Simulation summary

Compound; Symmetry; Method; Remark; Formation energy [eV/atom]
S₄Te₂Ti₃; P3m1; rVV10; -; -1.18
RhTiZn₆; Fm3̄m; PET-OMat-S (machine-learned potential); -; -0.19
C₂SbTeZr₄; P6̄m2; rev-vdW-DF2; -; -0.95
ZrTiF6; Fm-3m; DFT-LDA; "not the ground state; doubtful: it includes the strain energy of another functional's geometry"; -3.58
PbS₃TeZn₃; Pm; HSE06 hybrid DFT; -; -0.66
Mo₅Ti₃; C2; HSE06 hybrid DFT; -; -0.10
O₉PbSi₄; C2; r2SCAN meta-GGA; -; -2.72
Ti2Cu2InGa; P-6m2; SCAN; doubtful: it includes the strain energy of another functional's geometry; -0.29
MgNiPtZn; F4̄3m; DFT-LDA; -; -0.46
AlCuRh₂; Fm3̄m; OFR2; -; -0.51
Rb2NaCdF6; Fm-3m; HSE06 hybrid DFT; -; -2.31
Au₃Bi₂H₃La₃Sb; R3; PBEsol+D3(BJ); doubtful: it includes the strain energy of another functional's geometry; -0.68
Cu₅NiSn₂; Amm2; MACE-MPA-0 (machine-learned potential); -; -0.03
KNaS; P4/nmm; mBEEF; -; -1.02
ordered Ba₂AgAs₀.₅P₀.₅; P2/m; PET-MAD-S 1.6 (machine-learned potential); -; -0.83
AgZnVO4; I-4; BLYP; doubtful: it includes the strain energy of another functional's geometry; -1.79
InNZr₃; Pmmm; r2SCAN meta-GGA; -; -0.99
ClHTl; I4/mmm; r2SCAN meta-GGA; -; -0.76
Cu₃Hg₂S₅; R3m; vdW-DF3-opt1; -; -0.20
AuCaSi; Pmma; HSE06 hybrid DFT; doubtful: it includes the strain energy of another functional's geometry; -0.57
LuCdPO; R-3m; r2SCAN meta-GGA; -; -1.85
ordered NbAs₀.₅P₀.₅; R3m; r2SCAN meta-GGA; -; -0.74
N₅Nb₃TaV; P3m1; r2SCAN meta-GGA; -; -1.30
AsBiMo; C2/m; HSE06 hybrid DFT; -; 0.16